Sb-121 Moessbauer spectrometry of LuRb4SbCl12 [P4/mmm, #123] was studied in r2SCAN+rVV10, where its Sb isomer shift δ (vs. InSb) equals 4.49 mm/s, its nuclear quadrupole coupling constant of antimony equals 0.72 mm/s, its EFG V_zz (Sb) equals -1.65 ×10²¹ V/m² and its quadrupole asymmetry parameter for antimony equals 0.00.